Computed values

formula & space group & method & V/N [Å^3/atom] \\
\hline
orthorhombic MgZn3Se2Te2 & Amm2 & vdW-DF3-opt1 & 26.4 \\